Calculated properties

r2SCAN meta-GGA run on SrLaNi2P2 (No. 164) finished: reflectance (450 nm) = 30 %, reflectance (550 nm) = 46 %, reflectance (633 nm) = 50 %, reflectance (650 nm) = 49 %
r2SCAN meta-GGA run on Ba2ZnAl4Ge3 (No. 115) finished: reflectance (450 nm) = 54 %, reflectance (550 nm) = 57 %, reflectance (633 nm) = 56 %, reflectance (650 nm) = 57 %
r2SCAN meta-GGA run on YScAs (No. 139) finished: reflectance (450 nm) = 33 %, reflectance (550 nm) = 31 %, reflectance (633 nm) = 38 %, reflectance (650 nm) = 39 %
r2SCAN meta-GGA run on AgAu4 (No. 87) finished: reflectance (450 nm) = 42 %, reflectance (550 nm) = 69 %, reflectance (633 nm) = 92 %, reflectance (650 nm) = 93 %
r2SCAN meta-GGA run on ordered YbGe0.75Si0.25 (No. 25) finished: reflectance (450 nm) = 37 %, reflectance (550 nm) = 36 %, reflectance (633 nm) = 35 %, reflectance (650 nm) = 35 %
r2SCAN meta-GGA run on Y3SnN (No. 221) finished: reflectance (450 nm) = 40 %, reflectance (550 nm) = 24 %, reflectance (633 nm) = 42 %, reflectance (650 nm) = 44 %
r2SCAN meta-GGA run on Y4ZnAl12 (No. 229) finished: reflectance (450 nm) = 66 %, reflectance (550 nm) = 67 %, reflectance (633 nm) = 65 %, reflectance (650 nm) = 65 %
r2SCAN+rVV10 run on BaCaAu4Bi2 (No. 166) finished: reflectance (450 nm) = 45 %, reflectance (550 nm) = 57 %, reflectance (633 nm) = 64 %, reflectance (650 nm) = 64 %
r2SCAN meta-GGA run on FeNiRh6 (No. 123) finished: reflectance (450 nm) = 74 %, reflectance (550 nm) = 75 %, reflectance (633 nm) = 76 %, reflectance (650 nm) = 76 %
r2SCAN meta-GGA run on Sr4GeP (No. 123) finished: reflectance (450 nm) = 31 %, reflectance (550 nm) = 28 %, reflectance (633 nm) = 30 %, reflectance (650 nm) = 29 %
r2SCAN meta-GGA run on YbSn (P4/mmm) finished: reflectance (450 nm) = 51 %, reflectance (550 nm) = 51 %, reflectance (633 nm) = 53 %, reflectance (650 nm) = 55 %
r2SCAN meta-GGA run on ScPSe (No. 129) finished: reflectance (450 nm) = 45 %, reflectance (550 nm) = 39 %, reflectance (633 nm) = 45 %, reflectance (650 nm) = 47 %